DFT results

Formula; Case; Method; Remark; Passivation reaction energy (negative if exothermic) exchanging atoms with trigonal Se and N2 molecules (Fermi level at mid-gap of Si) [eV]
N dangling bond (backed by two Si) with Se in place of the N near the interface of nitrided SiO2 on Si(110); depth in Si = 0.2 Å, relative to interface 2; DFT-HSE06; "one site in one model; the defect moves or rebonds away from this site; not checked against measurements"; 0.77